Simulation summary

amorphous In-Ga-Zn oxide (In:Ga:Zn = 2:1:3), O atom (bonded to 2 In, 1 Ga and 1 Zn; 3.91 Å from the defect) at an O vacancy holding one H (charge -1; as H on metal; the missing O was bonded to 1 In, 1 Ga and 2 Zn; nearest metals In at 1.9 Å, Ga at 1.9 Å, Zn at 2.4 Å, Zn at 2.4 Å and Zn at 3.4 Å); LAK on r2SCAN geometries (remark: such values missed their lab check; a learned potential made the glass; it may ionize in a larger cell; metals trap two of the electrons, and in HSE06 such forms are almost never as stable as charge +1); ¹⁷O C_Q 1.32 MHz
cuprite dicopper oxide, Cu vacancy defect (VCu), charge -1, atom: Cu with 2 O at 1.84 Å, 3.0 Å from the defect; HSE06 ΔSCF on r2SCAN geometries (remark: such values missed their lab check, which had only other elements); Cu 2p core-level shift relative to the perfect crystal -0.57 eV
amorphous Al2O3 with 7.2 OH per nm², reaction O-H* + Mo(NMe2)4 → O-Mo(NMe2)3* + HNMe2 (Mo(NMe2)4 = tetrakis(dimethylamido)molybdenum) at a full inhibitor layer of bis(dimethylamino)dimethylsilane (bound by SiMe2(NMe2)2 + H* → SiC4H12N* + C2H7N; 1.8 per nm²), less one molecule per cell,, 1.11 nm² cell; HSE06-D3(BJ)//r2SCAN+rVV10 (remark: not checked against measurements; an unconfirmed saddle; one patch of a glass that a learned potential made; the slab has a lower form); transition-state energy referenced to the reactants at infinite separation -0.81 eV; ΔE‡ shift of the TS level by the inhibitor (inhibited − uninhibited, best site on each) 0.22 eV
an adlayer of SiCl on Si-terminated NbSi2(10-12), 1.53 nm² cell; rev-vdW-DF2 (remark: the surface itself rearranges); work function Φ at 5.2 nm⁻² 5.43 eV; adsorbate Bader charge, averaged over the adlayer, at 5.2 adsorbates/nm² -0.21 e; work function Φ at 6.5 nm⁻² 5.45 eV; adsorbate Bader charge, averaged over the adlayer, at 6.5 adsorbates/nm² -0.16 e; work function Φ at 10.4 nm⁻² 5.39 eV; adsorbate Bader charge, averaged over the adlayer, at 10.4 adsorbates/nm² -0.11 e
H–Si(111) (one Si–H bond per top-layer atom), O atom (in OH; bonded to H, and to Si of the surface; one of 2 alike) of reacted H2O2 (split into 2 × OH (on Si)), coverage 0.87 per nm²; r2SCAN+rVV10 (remark: other products may be lower); interatomic distance between bonded O and H atoms 0.96 Å; O(adsorbate)-Si(surface) bond distance 1.66 Å; height h above the top non-H atom of the adsorbate-free slab 1.8 Å
wurtzite AlN (P63mc), interstitial P, charge -1, no free-carrier scattering, 1e20 defects/cm³, 300 K, relaxation-time approximation; r2SCAN + T-matrix and Boltzmann transport (remark: this method missed its lab check on dopants that give free carriers; the defect's scattering is probably a little low); frequency below which phonons carry 50% of the heat 6.2 THz; mean free path below which phonons carry 50% of the heat 50 nm
NF$_{3}$ on a Ge(100)-(2×1) slab whose dimer atoms each carry one H, coverage 0.78 per nm², reacted: split into NF2 (on Ge) and F (on Ge), 1 F-N bond opened; HSE06-D3//r2SCAN+rVV10 (remark: not checked against measurements; other products may be lower); reaction energy for chemisorption from the gas, with reaction at the surface (negative = exothermic) -1.97 eV
bcc Mo(110) / Al-terminated θ-CuAl2(110) junction, listed from the bottom up, matched at 11:4 surface cells, strained by up to 2.6%, each crystal's close-packed rows turned from the last one's by 13°; r²SCAN (remark: an idealized interface; a lower structure may exist); vertical spacing between the top Mo plane and the bottom CuAl$_{2}$ plane 2.16 Å; nearest-neighbor Mo-Al separation between the lower Mo and the upper CuAl$_{2}$ 2.58 Å; nearest-neighbor Mo-Cu separation between the lower Mo and the upper CuAl$_{2}$ 2.56 Å
a free-standing (110) film of 6 cation layers cut from tetragonal (P42/nmc) Hf0.5Zr0.5O2, indexed on a 3.6 × 3.6 × 5.2 Å cell, Hf and Zr in alternate planes, with 1 × (O added as a peroxide) on each face per 26 Å² cell; r2SCAN+rVV10 (remark: not checked against measurements; it may have no barrier to the lower form; only metastable); layer-averaged bond length for cation layer 1 (layer 1 at the face with the higher vacuum level) 2.121 Å; layer-averaged bond length for cation layer 2 (layer 1 at the face with the higher vacuum level) 2.149 Å; layer-averaged bond length for cation layer 3 (layer 1 at the face with the higher vacuum level) 2.150 Å; layer-averaged bond length for cation layer 4 (layer 1 at the face with the higher vacuum level) 2.144 Å; layer-averaged bond length for cation layer 5 (layer 1 at the face with the higher vacuum level) 2.145 Å; layer-averaged bond length for cation layer 6 (layer 1 at the face with the higher vacuum level) 2.121 Å
clean GaN (10$\bar{1}$0), reaction Mg (adatom) + Ga (top layer) → Mg (top layer) + Ga (adatom) (an adatom's exchange into the top layer), 1.32 nm² cell; HSE06-D3(BJ)//r2SCAN+rVV10 (remark: not checked against measurements); reaction energy ΔE -1.04 eV
gas-phase ion-pair formation e⁻ + ZnMe(dmae) → Zn(dmae)⁺ + CH3⁻ + e⁻, dmae: 2-dimethylaminoethoxo; ωB97M-V//ωB97X-D3(BJ) (remark: not checked against measurements); minimum energy thermochemically required for the reaction at 0 K 9.73 eV
gas-phase dissociative electron attachment e⁻ + MoCp(OMe) → MoCp + OCH3⁻; PBE0-D3(BJ)//ωB97X-D3(BJ) (remark: not checked against measurements); minimum energy thermochemically required for the reaction at 0 K 3.36 eV
HNMe2 adsorbed on amorphous Si2N2O with 1.7 NH2, 3.4 OH and 3.4 NH per nm², coverage 0.85 per nm², intact; r2SCAN+rVV10 (remark: one small patch, and a learned potential made the glass; the surface is metastable, as it has a lower form); min. d(H···N), H-bond with surface O-H as the donor 1.52 Å; largest change in C–N bond distance upon adsorption 0.010 Å
BuPO3H2 adsorbed on bare Cu(111), coverage 0.67 per nm², intact; r2SCAN+rVV10; sum of the net atomic Bader charges over the adsorbate -0.05 e; ΔΦ$_{ads}$ -0.71 eV
α-cristobalite SiO2(101) with 4.9 single silanols per nm², reaction O-SiH2(NEt2)* + H2O → O-SiH2(OH)* + HNEt2 (co-reactant's ligand exchange; following O-H* + SiH2(NEt2)2 → O-SiH2(NEt2)* + HNEt2; the grafted Si is bonded to one O of the surface), 1.63 nm² cell; rev-vdW-DF2//r2SCAN+rVV10 (remark: not checked against measurements); adsorption energy prior to reaction, negative for binding -0.64 eV; energy of the separated products relative to the separated reactants -0.20 eV; reaction energy at the most stable site found, from separated reactants to separated products -0.43 eV; reaction energy from separated reactants to adsorbed products, before desorption -1.06 eV; E$_{des}$ (product) 0.86 eV
F⁻-induced scission of the Ga–O bond of Ga(OH)$_{2}$(H$_{2}$O)-OSi(OH)$_{3}$ (a model cluster for Ga silicate) in water, 3 further explicit waters, etchant at 1 mol/L, a path on which the metal first binds the new group; r2SCAN-D4/SMD//B3LYP-D4 (remark: this method missed its lab check; the metal has fewer neighbors than in many solids, so may react far more easily than its film; the metal may hold too few waters; ωB97M-V's barriers on metals are below measured ones; forms with a further bridge, which can be much lower, were left out); Δ‡G at 25 °C (greatest increase from the reactants or any preceding local minimum) 41.2 kJ mol⁻¹; base-10 logarithm of the per-bond Eyring rate in s⁻¹ at 25 °C and an etchant concentration of 1 mol L⁻¹ 5.6
a-InGaZnO (In:Ga:Zn = 5:1:3), O atom (bonded to 2 In and 2 Zn; 2.91 Å from the defect) at interstitial H (charge +1; as a hydroxyl; nearest metals Zn at 2.3 Å, Zn at 2.6 Å, In at 2.6 Å, In at 2.6 Å and Ga at 2.8 Å); LAK on r2SCAN geometries (remark: such values missed their lab check; a learned potential made the glass); ¹⁷O C_Q 3.50 MHz
a-GaZnO (Ga:Zn = 1:2), Zn atom (bonded to 5 O; 3.25 Å from the defect) at interstitial H (charge -1; as H on metal; nearest metals Zn at 1.6 Å, Zn at 1.7 Å, Zn at 2.9 Å, Ga at 3.0 Å and Zn at 3.2 Å); HSE06 on r2SCAN geometries (remark: such values missed their lab check; a learned potential made the glass; usually not the lowest form at this charge); ⁶⁷Zn quadrupolar coupling constant C_Q -30.9 MHz
zirconium disilicide (ZrSi$_{2}$) (Cmcm, #63), Si-on-Zr antisite defect (SiZr); r2SCAN + dilute-defect thermodynamics with r2SCAN vibrations (remark: not checked against measurements); base-10 logarithm of the equilibrium number of defects per lattice site at 400 °C in the stoichiometric compound -12.6; base-10 logarithm of the equilibrium number of defects per lattice site at 400 °C in off-stoichiometric material with 0.2 at.% excess silicon -4.0; base-10 logarithm of the equilibrium number of defects per lattice site at 400 °C in off-stoichiometric material with 0.2 at.% excess zirconium -29.8
conversion of adsorbed Ti(N(CH$_{3}$)$_{2}$)2Cl$_{2}$ and Al(CH$_{3}$)$_{2}$ species into adsorbed Ti(N(CH$_{3}$)$_{2}$)2Cl and Al(CH$_{3}$)$_{2}$Cl species on Al$_{3}$Ti(110) with Al termination; harmonic transition-state theory on rev-vdW-DF2 (remark: this method missed its lab check on barriers; an adsorbate has partly split; further bonds break past the saddle); log10 of the reverse rate constant in s⁻¹ at 300 °C, per site at unit coverages 6.8
(CH$_{3}$)$_{3}$CN* on the Si-terminated hexagonal MoSi$_{2}$(10$\bar{1}$1) surface; rev-vdW-DF2 (remark: this method missed its lab check); E$_{form}$ (ref. CH$_{4}$(g), NH$_{3}$(g), H$_{2}$(g)) 1.69 eV
InGaZnO$_{4}$ (R3m) containing 1.4×10²¹ cm⁻³ of Si_Ga defects (11.1% of Ga sites), crystal with Ga and Zn in separate layers, periodic array of neutral dopants, at the undoped r2SCAN lattice, no spin-orbit coupling; TASK on r2SCAN geometries (remark: not checked against measurements); v$_{doped}$/v$_{undoped}$ (band velocity at the Fermi surface, supercell folding corrected) 0.99; spectral weight retained by the unfolded band at E$_{F}$ 98 %; contribution of silicon orbitals to the band on the Fermi surface (FS) 0.9 %; Fermi-surface band character from the original atom on the dopant site, before substitution 2.1 %
gaseous ClCN, name: cyanogen chloride; ωB97M-V//ωB97X-D3(BJ); N 2p weight in the hole orbital created by vertical ionization 41 %; Cl 3p weight in the hole orbital created by vertical ionization 40 %; C 2p weight in the hole orbital created by vertical ionization 16 %; rms radius of the orbital vacated by ionization without geometry relaxation 1.6 Å
isolated neutral Al–V diatomic system, lowest electronic state found, relative to the separate atoms; scalar-relativistic CCSD(T) (remark: not checked against measurements); potential energy of interaction with the atoms 1.6 Å apart 5.418 eV; potential energy of interaction with the atoms 1.8 Å apart 2.067 eV; potential energy of interaction with the atoms 2 Å apart 0.143 eV; potential energy of interaction with the atoms 2.2 Å apart -0.747 eV